DFT results

W(110), with half a layer of O in threefold hollows (2×1), reaction Ru(EtCp)2 → C14H17Ru* + H* (by C-H scission, on the surface's metal atoms; Ru(EtCp)2 = bis(ethylcyclopentadienyl)ruthenium) at a full inhibitor layer of butanethiol (bound by BuSH → C4H9S* + ½ H2; 5.3 per nm²), 1.70 nm² cell | rev-vdW-DF2//r2SCAN+rVV10 (remark: not checked against measurements; from a constrained structure, not a true saddle) | transition-state energy (relative to the separated reactants): 6.37 eV | activation barrier (from the adsorbed state): 6.90 eV | shift of the transition-state energy by the inhibitor (inhibited less uninhibited surface, each at its best site): 6.62 eV
pristine Ru(0001), reaction Ru(tmm)(CO)3 → C7H5O3Ru* + H* (by C-H scission; Ru(tmm)(CO)3 = tricarbonyl(trimethylenemethane)ruthenium) at a full inhibitor layer of hexafluoroacetylacetone (enol) (bound by Hhfac → C5HO2F6* + ½ H2; 2.5 per nm²), lateral cell area: 1.57 nm² | optB88-vdW//r2SCAN+rVV10 (remark: not checked against measurements; the inhibitors move aside, over an unknown barrier) | transition-state energy (relative to the separated reactants): 1.04 eV | activation barrier (from the adsorbed state): 1.63 eV | shift of the transition-state energy by the inhibitor (inhibited less uninhibited surface, each at its best site): 3.77 eV | reaction energy (from the separated reactants to the adsorbed products): 0.49 eV
non-crystalline SiO2 with 4.1 surface OH groups per square nanometer, reaction O-[C3H9Si]* + Mn(iPr-amd)2 → O-Mn(iPr-amd)* + [C3H9Si]iPr-amd (Mn(iPr-amd)2 = bis(N,N'-diisopropylacetamidinato)manganese) at a full inhibitor layer of (dimethylamino)trimethylsilane (bound by SiMe3(NMe2) + H* → SiC3H9* + C2H7N; 2.8 per nm²), less one molecule per cell,, lateral cell area: 1.45 nm² | rev-vdW-DF2//r2SCAN+rVV10 (remark: not checked against measurements; a higher saddle may lie on the way; an unconfirmed saddle; one patch of a glass that a learned potential made; the slab has a lower form) | transition-state energy (relative to the separated reactants): 2.25 eV
pristine Cu(111), reaction [C2H3O2]* + Ru(EtCp)(dmpd) → dmpd* + [C2H3O2]Ru(EtCp)* (Ru(EtCp)(dmpd) = (2,4-dimethylpentadienyl)(ethylcyclopentadienyl)ruthenium) at a full inhibitor layer of acetic acid (bound by AcOH → C2H3O2* + ½ H2; 6.7 per nm²), lateral cell area: 1.48 nm² | r2SCAN+rVV10 (remark: not checked against measurements; a surface atom is drawn up, over an unknown barrier; from a constrained structure, not a true saddle) | transition-state energy (relative to the separated reactants): 4.07 eV | activation barrier (from the adsorbed state): 4.51 eV
non-crystalline HfO2 with 6.7 surface OH groups per square nanometer, reaction O-H* + LaCp3 → O-La(C5H5)2* + CpH (LaCp3 = tris(cyclopentadienyl)lanthanum) at a full inhibitor layer of aniline (bound by aniline + OH* → C6H6N* + H2O; 4.2 per nm²), lateral cell area: 1.19 nm² | ωB97M-V//r2SCAN+rVV10 (remark: not checked against measurements; a surface atom is drawn up, over an unknown barrier; an unconfirmed saddle; one patch of a glass that a learned potential made) | transition-state energy (relative to the separated reactants): 2.10 eV | activation barrier (from the adsorbed state): 3.24 eV | shift of the transition-state energy by the inhibitor (inhibited less uninhibited surface, each at its best site): 3.22 eV
pristine TiN(100), reaction Ru(chd)(CO)3 → Ru(chd)(CO)2* + CO* (Ru(chd)(CO)3 = tricarbonyl(1,3-cyclohexadiene)ruthenium) at a full inhibitor layer of trimethoxy(propyl)silane (bound by Si(nPr)(OMe)3 → SiC5H13O2* + CH3O*; 1.7 per nm²), less one molecule per cell,, lateral cell area: 1.78 nm² | rev-vdW-DF2//r2SCAN+rVV10 (remark: not checked against measurements) | transition-state energy (relative to the separated reactants): 0.02 eV | activation barrier (from the adsorbed state): 0.66 eV | shift of the transition-state energy by the inhibitor (inhibited less uninhibited surface, each at its best site): 0.48 eV | reaction energy (from the separated reactants to the adsorbed products): -0.38 eV